Q: What does r2SCAN + transition-state theory give for hydrogen interstitial (H_i) in amorphous InGaZnO4 (168-atom model no. 3) (remark: a learned potential made the glass; the activation energy is too high, to judge by measurements)?
A: The activation energy of the defect's diffusivity at charge +1, 100 to 400 °C is 1.33 eV and the log D_0 (base 10, D_0 in cm²/s) from the Arrhenius relation D = D_0 exp(-E_a/kT), q = +1, 100 to 400 °C is -1.5.